When an O atom (bonded to 3 In and 1 Ga; 3.08 Å from the defect) at interstitial H (charge -1; as H on metal; nearest metals Zn at 1.7 Å, Ga at 1.9 Å, In at 3.0 Å, In at 3.3 Å and Zn at 3.4 Å) in amorphous form of InGaZnO₄ is calculated with HSE06 on r2SCAN geometries (remark: such values missed their lab check; a learned potential made the glass; usually not the lowest form at this charge; the sign means little, as η is near 1), the nuclear quadrupole coupling constant C_Q of ¹⁷O is -2.77 MHz.